First-principles data

Compound & Symmetry & Case & experimental value & Functional & Remark & Result \\
\hline
(001)-oriented NbRuP surface & Pnma & 3.6 Å thick film & - & HSE06 & - & vacuum work function 4.07 eV \\
In$_{2}$Ga$_{3}$AsSb$_{4}$ & Cm & neutral Sb-on-Ga antisite defect (site 2 of 3), 30 atoms/cell & - & PBEsol & - & calculated energy of the lowest unoccupied state relative to the highest occupied state 0.000 eV \\
(001)-oriented GaSb surface & P4$_{2}$/mnm & 6.5 Å thick film & GaSb (cubic, F-43m): work function = 4.76 eV (300 K) & PBEsol & doubtful & vacuum work function 4.75 eV \\
ZrTiSiGeTe2 & Pmm2 & - & - & PBEsol & - & electronic DOS in a window of about ±0.4 eV centered on the Fermi energy 0.275 states/eV per atom; polycrystalline shear modulus in the Voigt-Reuss-Hill approximation 53.99 GPa; Young's modulus E in the Hill approximation 131.3 GPa; mixing energy relative to ZrTiGe$_{2}$Te$_{2}$ and ZrTiSi$_{2}$Te$_{2}$ in the P4mm structure 7.565 meV atom⁻¹; Hill-averaged Poisson ratio 0.216; aggregate compressional wave velocity V$_{P}$ 4.648 km s⁻¹ \\
LaYBi & P4/nmm & - & - & r²SCAN & - & mean atomic volume 32.8 Å3/atom \\
(110)-oriented SrMnZrN$_{3}$ surface & P2$_{1}$/m & 9.0 Å thick film & - & PBEsol & - & E$_{vac}$ − E$_{VBM}$ 3.03 eV \\
GeS$_{2}$ & P4$_{2}$/nmc & substitutional Se impurity at the Ge site, 1 of 8 replaced & undoped GeS2 (phase not stated): band gap = 3.4 eV & LDA & - & calculated widest band gap in the vicinity of the Fermi level 0.877 eV; calculated energy of the lowest unoccupied state relative to the highest occupied state 0.877 eV \\
(001)-oriented Sc$_{2}$TiMnSi$_{2}$ surface & P$\bar{4}$m2 & 7.0 Å thick film & - & MS0 & doubtful & net magnetic moment μ 0.23 μ_B/atom \\
TiMo$_{2}$S$_{3}$Se$_{3}$ & Cm & - & - & rVV10 & - & electronic DOS in a window of about ±0.4 eV centered on the Fermi energy 0.439 states/eV per atom \\
BeCd$_{3}$Zn$_{2}$Te$_{6}$ & P1 & substitutional Li impurity at the Zn site (site 1 of 2), 1 of 4 replaced & - & HSE06 & - & calculated widest band gap in the vicinity of the Fermi level 1.983 eV; calculated energy of the lowest unoccupied state relative to the highest occupied state 0.000 eV \\
(001)-oriented orthorhombic CaZrO$_{3}$ surface & - & 11.1 Å thick film & - & HSE03 & - & E$_{vac}$ − E$_{VBM}$ 6.73 eV \\
(010)-oriented HfCoAs surface & Pnma & 9.4 Å thick film & - & HSE06 & - & calculated bandgap energy 0.00 eV \\
Zn$_{5}$Cd$_{3}$S$_{2}$Se$_{4}$Te$_{2}$ & Cm & - & - & r²SCAN & - & enthalpy of formation -0.72 eV per atom \\
(110)-oriented AuAg$_{6}$Zn$_{2}$ surface & C2/m & 11.4 Å thick film & - & HISS & - & calculated bandgap energy 0.00 eV \\
(11$\bar{2}$0)-oriented HfTiPd$_{4}$Al$_{2}$ surface & P$\bar{6}$m2 & 4.2 Å thick film & - & r²SCAN & - & calculated bandgap energy 0.00 eV \\
Ag$_{12}$SnGeS$_{2}$O$_{16}$ & I$\bar{4}$m2 & - & - & HSE06 & - & calculated bandgap energy 0.64 eV \\
Ga2AlInAs2Sb2 & Cm, no. 8 & - & - & PET-OMat-S (machine-learned potential) & - & enthalpy of formation -0.20 eV per atom \\
(110)-oriented inverse Heusler Mn$_{2}$CoSb surface & - & 4.2 Å thick film & - & PBEsol & - & mean nearest-neighbour distance 2.540 Å; film thickness measured between the outermost atomic centers 3.160 Å; shortest interatomic distance 2.486 Å \\
NaAlPH & P6$_{3}$mc & neutral Cu interstitial defect, 72 atoms/cell & - & DD-r2SCANH & - & maximum spin magnetic moment on a single atom 0.023 μ_B \\
Co2NiAl3 & P4/mmm & neutral Al vacancy (next to 4 Co and 4 Ni), 24-atom cell & - & r²SCAN & - & average outward relaxation of the first-neighbor shell around the defect -0.033 Å; largest atomic shift in the host crystal 0.048 Å \\
Mg3TiNi4 & P4/mmm & Fe substituting for Ni (9-fold site), 1 in 16 & - & PBEsol & - & electronic DOS in a window of about ±0.4 eV centered on the Fermi energy 0.589 states/eV per atom \\
Mo5Ag & C2/m & (110) surface, 7.7 Å film & - & HSE06 & - & calculated bandgap energy 0.00 eV \\
Y2Pt4CuGe3 & P-4m2 & - & - & r²SCAN & - & electronic DOS in a window of about ±0.4 eV centered on the Fermi energy 0.498 states/eV per atom \\
(100)-oriented CuInS$_{2}$ surface & Pnma & 19.2 Å thick film & CuInS2 (I-42d): ionisation energy = 5.05 eV & PBEsol & - & E$_{vac}$ − E$_{VBM}$ 5.65 eV \\